When B for Ge in the film (site 3, with 4 Ti and 3 Si as neighbours) at a contact of amorphous Ti0.50(Si,Ge)0.50 on Si0.5Ge0.5, wide sample 3 is calculated with a tunnelling model on r²SCAN (VASP, unrelaxed), the log10(contact resistivity in ohm-cm²) is -9.06. When a-Ti₀.₅₀Si₀.₅₀/Si interface model 11 with Ga_Si in plane 3 (site 1, 4 Si in the first shell) is calculated with a tunnelling model on r²SCAN (VASP, relaxed), the log10(contact resistivity in ohm-cm²) is -9.09. We ran a tunnelling model on HSE06 (VASP, unrelaxed) on the phosphorus impurity occupying germanium site 4 in plane 3, surrounded by 3 Ge and 1 Si, at an amorphous Ti₀.₅₀(Si,Ge)0.50 contact on Si₀.₅Ge₀.₅ (sample 4) and found that its log10(contact resistivity in ohm-cm²) is -9.31. We ran a tunnelling model on r²SCAN (VASP, relaxed, force limit: 0.01) on B for Si in plane 3 (site 3, with 4 Si as neighbours) at a contact of amorphous Zr0.50Si0.50 on Si, sample 1 and found that its log10(contact resistivity in ohm-cm²) is -9.32. When As for Si in plane 1 (site 1, with 1 Co and 3 Si as neighbours) at a contact of amorphous Co0.50Si0.50 on Si, sample 2 is calculated with a tunnelling model on r²SCAN (VASP, relaxed), the log10(contact resistivity in ohm-cm²) is -9.10. We ran a tunnelling model on r²SCAN (VASP, relaxed, spin orbit: False) on In for Si in plane 3 (site 3, with 4 Si as neighbours) at a contact of amorphous Ni0.50Si0.50 on Si, sample 4 and found that its log10(contact resistivity in ohm-cm²) is -9.38. When Al substituting for Si in atomic layer 1 (site 2, coordinated by 1 Ti, 2 Ge and 2 Si) in sample 2 of an amorphous Ti₀.₃₃(Si,Ge)0.67 contact on Si₀.₅Ge₀.₅ is calculated with a tunnelling model on HSE06 + spin-orbit coupling, the log10(contact resistivity in ohm-cm²) is -9.13. When the amorphous Ti₀.₃₃(Si,Ge)0.67 contact to Si₀.₅Ge₀.₅ with Ge replaced by Ga at film site 6 (neighbouring atoms 3 Ti, 1 Ge and 2 Si, sample 3) is calculated with a tunnelling model on HSE06 + spin-orbit coupling, the log10(contact resistivity in ohm-cm²) is -8.78. We ran a tunnelling model on r²SCAN (VASP, relaxed, k points: 4, spin orbit: False) on a-Ti₀.₅₀Si₀.₅₀/Si interface model 14 with Sb_Si in plane 4 (site 1, 4 Si in the first shell) and found that its log10(contact resistivity in ohm-cm²) is -9.48. We ran a tunnelling model on r²SCAN (VASP, relaxed, spin orbit: False) on In for Si in plane 2 (site 1, with 4 Si as neighbours) at a contact of amorphous Ti0.50Si0.50 on Si, sample 4 and found that its log10(contact resistivity in ohm-cm²) is -8.83. When Se in a void on the film side of the a-Ti₀.₅₀Si₀.₅₀/Si interface (sample 11, site 1, coordinated by 2 Ti and 4 Si) is calculated with a tunnelling model on r²SCAN (VASP, relaxed), the log10(contact resistivity in ohm-cm²) is -9.25. When S for Ge in plane 2 (site 3, with 1 Ti and 4 Ge as neighbours) at a contact of amorphous Ti0.50Ge0.50 on Ge, sample 2 is calculated with a tunnelling model on r²SCAN (VASP, relaxed), the log10(contact resistivity in ohm-cm²) is -9.49. When the indium dopant on germanium site 17 (surrounded by 5 Ti, 1 Ge and 3 Si) in an amorphous Ti₀.₅₀(Si,Ge)0.50 contact layer on Si₀.₅Ge₀.₅ (wide sample 3) is calculated with a tunnelling model on r²SCAN (VASP, unrelaxed), the log10(contact resistivity in ohm-cm²) is -9.03. We ran a tunnelling model on r²SCAN (VASP, relaxed) on the sulfur atom replacing silicon at film site 5, with 6 titanium and 2 silicon neighbours, in wide sample 4 of an amorphous Ti₀.₅₀Si₀.₅₀ contact to silicon and found that its log10(contact resistivity in ohm-cm²) is -9.33. When a-Ti₀.₅₀Si₀.₅₀/Si interface model 14 with As_Si in plane 3 (site 1, 4 Si in the first shell) is calculated with a tunnelling model on HSE06 + spin-orbit coupling, the log10(contact resistivity in ohm-cm²) is -9.26. When the amorphous Ti₀.₅₀(Si,Ge)0.50 contact to Si₀.₅Ge₀.₅ with Ge replaced by Sb at film site 11 (neighbouring atoms 5 Ti, 2 Ge and 1 Si, sample 11) is calculated with a tunnelling model on r²SCAN (VASP, relaxed), the log10(contact resistivity in ohm-cm²) is -8.76. When substitutional B on Si site 1 (1 Ti and 4 Si neighbors) in layer 2 of the a-Ti₀.₅₀Si₀.₅₀/Si interface (sample 11) is calculated with a tunnelling model on HSE06 + spin-orbit coupling, the log10(contact resistivity in ohm-cm²) is -8.62. When Se for Si in plane 1 (site 1, with 1 Mo and 4 Si as neighbours) at a contact of amorphous Mo0.33Si0.67 on Si, sample 1 is calculated with a tunnelling model on HSE06 + spin-orbit coupling, the log10(contact resistivity in ohm-cm²) is -8.51. We ran a tunnelling model on HSE06 + spin-orbit coupling on a-Hf₀.₅₀Si₀.₅₀/Si interface model 4 with S_Si in plane 3 (site 3, 4 Si in the first shell) and found that its log10(contact resistivity in ohm-cm²) is -9.49. We ran a tunnelling model on HSE06 + spin-orbit coupling on the arsenic impurity occupying germanium site 3 in plane 5, surrounded by 3 Ge and 1 Si, at an amorphous Ti₀.₅₀(Si,Ge)0.50 contact on Si₀.₅Ge₀.₅ (sample 9) and found that its log10(contact resistivity in ohm-cm²) is -9.51. We ran a tunnelling model on HSE06 (VASP, unrelaxed) on the P-on-Si defect in atomic layer 3 (site 1, next to 4 Si atoms) of the Si/amorphous Ti₀.₅₀Si₀.₅₀ junction, wide sample 1 and found that its log10(contact resistivity in ohm-cm²) is -9.41. When an amorphous Ti₀.₆₂(Si,Ge)0.38 contact to Si₀.₅Ge₀.₅ with S replacing Ge at film site 10 (neighbors: 8 Ti + 1 Si, sample 1) is calculated with a tunnelling model on HSE06 + spin-orbit coupling, the log10(contact resistivity in ohm-cm²) is -8.65. We ran a tunnelling model on r²SCAN (VASP, relaxed) on Sb for Ge in plane 4 (site 1, with 4 Ge as neighbours) at a contact of amorphous Ti0.50Ge0.50 on Ge, sample 1 and found that its log10(contact resistivity in ohm-cm²) is -9.64. We ran a tunnelling model on HSE06 + spin-orbit coupling on Ga for Si in plane 3 (site 1, with 4 Si as neighbours) at a contact of amorphous Zr0.50Si0.50 on Si, sample 3 and found that its log10(contact resistivity in ohm-cm²) is -9.04.